DFT results

compound	case	functional	remark	result
near-interface oxygen vacancy in a-HfO2/a-InGaZnO4	1.5 Å into the amorphous HfO2 from interface 2, total charge +1, reaction: H in the O vacancy → the vacancy + H on a nearby anion	HSE06 + transition-state theory with a kT/h prefactor	one path at one site in one model; not checked against measurements	log₁₀ of the forward reaction rate (s⁻¹) including zero-point energy at 125 °C 0.2; log₁₀ of the forward reaction rate (s⁻¹) including zero-point energy at 400 °C 5.6; log10(k_reverse [s⁻¹]) at 125 °C, incl. ZPE 3.6; log10(k_reverse [s⁻¹]) at 400 °C, incl. ZPE 7.6
dangling bond of C3≡Si• type near the SiO2 interface with both polar faces of 4H-SiC (model 3)	0.6 Å into the 4H-SiC from interface 1, the Si face, (0001), of 4H-SiC against SiO2, total charge 0, reaction: Si-H → bare Si + H in a nearby bond	HISS + transition-state theory with a kT/h prefactor	one path at one site in one model; the bonds that change differ from those named; the same calculation in HSE06 missed its lab check	log₁₀ of the forward reaction rate (s⁻¹) including zero-point energy at 125 °C -44.0; log₁₀ of the forward reaction rate (s⁻¹) including zero-point energy at 400 °C -20.5; log10(k_reverse [s⁻¹]) at 125 °C, incl. ZPE 9.8; log10(k_reverse [s⁻¹]) at 400 °C, incl. ZPE 11.3
regular O atom near the a-HfO2/a-InGaZn4O7 interface	4.0 Å into the amorphous InGaZn4O7 from interface 2, total charge +1, reaction: O-H → H on another O, sought towards the channel's middle	r²SCAN + transition-state theory with a kT/h prefactor	one path at one site in one model; not checked against measurements	log₁₀ of the forward reaction rate (s⁻¹) including zero-point energy at 125 °C 9.6; log₁₀ of the forward reaction rate (s⁻¹) including zero-point energy at 400 °C 11.2
normal Hf-O bond near the interface of a-HfO2 on a-In2O3	1.5 Å into the amorphous HfO2 from interface 2, total charge 0, reaction: Hf-O + H2O → Hf-OH + H-O	RPBE + transition-state theory with a kT/h prefactor	one path at one site in one model; the bonds that change differ from those named; not checked against measurements	log₁₀ of the forward reaction rate (s⁻¹) including zero-point energy at 125 °C 5.9; log₁₀ of the forward reaction rate (s⁻¹) including zero-point energy at 400 °C 9.0; log10(k_reverse [s⁻¹]) at 125 °C, incl. ZPE 7.8; log10(k_reverse [s⁻¹]) at 400 °C, incl. ZPE 10.1
SiO2 on Si0.75Ge0.25(001) strained to Si	Si dangling bond (backed by two Si and one Ge, a model of the Pb1 centre) near the interface, 1.0 Å into the Si0.75Ge0.25 from interface 1, total charge 0, reaction: Si• + HF → Si-F + H	LC-ωPBE + transition-state theory with a kT/h prefactor	one path at one site in one model; a route with other bond changes is lower; an end point may not be fully relaxed; more than one step, with one saddle converged; the path dips below its start; not checked against measurements	log₁₀ of the forward reaction rate (s⁻¹) including zero-point energy at 125 °C -12.0; log₁₀ of the forward reaction rate (s⁻¹) including zero-point energy at 400 °C -1.6
V_N near the Si3N4/GaN interface on the polar faces of GaN	3.3 Å into the GaN from interface 2, the N face, (000-1), of GaN against Si3N4, total charge +2, reaction: H in the N vacancy → the vacancy + H on a nearby anion	HSE06 + transition-state theory with a kT/h prefactor	one path at one site in one model; a higher saddle may be missing; not checked against measurements	log₁₀ of the forward reaction rate (s⁻¹) including zero-point energy at 125 °C -9.3; log₁₀ of the forward reaction rate (s⁻¹) including zero-point energy at 400 °C 0.0; log10(k_reverse [s⁻¹]) at 125 °C, incl. ZPE -15.4; log10(k_reverse [s⁻¹]) at 400 °C, incl. ZPE -3.6
near-interface Ge dangling bond with two Si and one Ge back-bonds at SiO2 on strain-relaxed Si0.5Ge0.5(001)	0.9 Å into the Si0.5Ge0.5 from interface 1, total charge 0, reaction: Ge• + H2 → Ge-H + H	r²SCAN+rVV10 + transition-state theory with a kT/h prefactor	one path at one site in one model; the released atom ends up bonded, not free; the same calculation in HSE06 missed its lab check	log₁₀ of the forward reaction rate (s⁻¹) including zero-point energy at 125 °C -2.8; log₁₀ of the forward reaction rate (s⁻¹) including zero-point energy at 400 °C 3.9; log10(k_reverse [s⁻¹]) at 125 °C, incl. ZPE 0.5; log10(k_reverse [s⁻¹]) at 400 °C, incl. ZPE 5.8
a Si dangling bond (backed by two Si and one O) near the interface of SiO2 on Si(001)	1.2 Å into the Si from interface 1, total charge 0, reaction: Si• + NH3 → Si-NH2 + H	LC-ωPBE + transition-state theory with a kT/h prefactor	one path at one site in one model; the released atom ends up bonded, not free; an end point may not be fully relaxed; more than one step, with one saddle converged; not checked against measurements	log₁₀ of the forward reaction rate (s⁻¹) including zero-point energy at 125 °C 7.7; log₁₀ of the forward reaction rate (s⁻¹) including zero-point energy at 400 °C 10.1
near-interface oxygen vacancy in a-HfO2/a-InGa3Zn2O8	1.7 Å into the amorphous InGa3Zn2O8 from interface 2, total charge +1, reaction: H in the O vacancy → the vacancy + H on a nearby anion	HSE06 + transition-state theory with a kT/h prefactor	one path at one site in one model; more than one step, with one saddle converged; not checked against measurements	log₁₀ of the forward reaction rate (s⁻¹) including zero-point energy at 125 °C -1.7; log₁₀ of the forward reaction rate (s⁻¹) including zero-point energy at 400 °C 4.5; log10(k_reverse [s⁻¹]) at 125 °C, incl. ZPE -4.5; log10(k_reverse [s⁻¹]) at 400 °C, incl. ZPE 2.8
a regular Si-O bond near the interface of Al2O3 on Si(001)	0.0 Å into the Si from interface 1, the upper (001) face of Si against Al2O3, total charge 0, reaction: Si-O + H2O → Si-OH + H-O	HSE06 + transition-state theory with a kT/h prefactor	one path at one site in one model; the bonds that change differ from those named; not checked against measurements	log₁₀ of the forward reaction rate (s⁻¹) including zero-point energy at 125 °C -13.6; log₁₀ of the forward reaction rate (s⁻¹) including zero-point energy at 400 °C -2.5; log10(k_reverse [s⁻¹]) at 125 °C, incl. ZPE 1.6; log10(k_reverse [s⁻¹]) at 400 °C, incl. ZPE 6.5
an O vacancy near the interface of amorphous SiO2 on amorphous InGaZnO4	6.3 Å into the amorphous InGaZnO4 from interface 2, total charge +1, reaction: H in the O vacancy → the vacancy + H on a nearby anion	r²SCAN + transition-state theory with a kT/h prefactor	one path at one site in one model; not checked against measurements	log₁₀ of the forward reaction rate (s⁻¹) including zero-point energy at 125 °C -3.9; log₁₀ of the forward reaction rate (s⁻¹) including zero-point energy at 400 °C 3.2; log10(k_reverse [s⁻¹]) at 125 °C, incl. ZPE 6.1; log10(k_reverse [s⁻¹]) at 400 °C, incl. ZPE 9.1
Si dangling bond back-bonded to three C atoms near the Al2O3/4H-SiC(0001) interface	0.8 Å into the 4H-SiC from interface 1, the Si face, (0001), of 4H-SiC against Al2O3, total charge 0, reaction: Si• + HF → Si-F + H	LC-ωPBE + transition-state theory with a kT/h prefactor	one path at one site in one model; a route with other bond changes is lower; not checked against measurements	log₁₀ of the forward reaction rate (s⁻¹) including zero-point energy at 125 °C 1.6; log₁₀ of the forward reaction rate (s⁻¹) including zero-point energy at 400 °C 6.4; log10(k_reverse [s⁻¹]) at 125 °C, incl. ZPE 1.7; log10(k_reverse [s⁻¹]) at 400 °C, incl. ZPE 6.5